ωB97M-V//r2SCAN+rVV10 predicts that the reaction CH3* + H* → CH2* + H2(g) (elimination from an adsorbed fragment; the group's H leaves with the other site's H, and its C atom bonds to that site) at an atom of a step's edge and a top atom bonded to it (Si-CH3 and C-H) on 4H-SiC(000-1) with bilayer-height steps and H termination away from the reaction site (2.62 nm² cell) (remark: not checked against measurements) has a reaction barrier of 4.96 eV and an Ea,rev (from adsorbed products) of 1.66 eV.

RPBE on r2SCAN+rVV10 geometries predicts that single vanadium adatom on suspended monolayer HfS2 (1T polytype) without defects (remark: the same calculation in r2SCAN+rVV10 missed its lab check; the saddle is unconfirmed; an electronic state is unsure; may not be converged) has an ETS − E_free atom for penetration through the sheet of -0.67 eV.

harmonic transition-state theory on optB88-vdW//rev-vdW-DF2 predicts that the reaction HCl* → Cl* + H* on Si-terminated Mo3Si(110) (remark: the same calculation in rev-vdW-DF2 missed its lab check on barriers; the saddle is mainly another motion than the bond's breaking) has a log10 k_fwd (s⁻¹) at 200 °C of 12.8, a log10 k_fwd (s⁻¹) at 300 °C of 12.8, a log10 k_fwd (s⁻¹) at 400 °C of 12.9, a log10 of the site-normalized backward rate constant in s⁻¹ at unit coverages, 300 °C of 6.8 and a log10 of the reactive sticking probability at 300 °C of 0.0.

optB88-vdW//rev-vdW-DF2 predicts that the reaction CH2C(O)CHCC* → CCCHCO* + CH2* on Co(0001) (remark: not checked against measurements) has a reaction energy with each species adsorbed separately of 0.42 eV.